compound  space group  functional  mean Bader basin volume (Mo) [Å³]  mean Bader basin volume (O) [Å³]
MoO3  Cmcm, no. 63  r²SCAN  9.1  15.3